Mg9InSn2 intermetallic in P4/mmm, tetragonal, In-site Pb (Pb(In)), 1 in every 4 substituted by rMS-RPBEl => D(E) averaged from about 0.4 eV below to about 0.4 eV above EF 0.388 states/eV per atom
Ti2V3C4 in C2/m, Cr substituting for V (5-fold site), 1 in 9 by PBEsol => D(E) averaged from about 0.4 eV below to about 0.4 eV above EF 0.433 states/eV per atom